DFT results

PW91 run on CaCd2AsBi [P3m1] (remark: doubtful: it includes the strain energy of another functional's geometry) finished: formation energy = -0.4 eV per atom